Crystal & Symmetry & System & Theory & Remark & Result \\
\hline
In5GaP6 & Pm & - & hybrid DFT (HSE06) & - & computed min. direct gap 1.329 eV \\
lead(II) bromide & - & 2D form & PW91 & doubtful & harmonic mean of the directional hole effective masses 2.442 m_e \\
hexagonal Au$_4$CuAl$_5$ & P$\bar{6}$m2 & - & LDA (VWN) & - & average DOS within approximately ±0.2 eV of the Fermi level 0.403 states/eV per atom \\
Cu3TeS3Cl & R3m & -0.8% biaxial strain in the (10-10) plane & PBE+D3(BJ) & - & average electron effective mass 0.35 m_e \\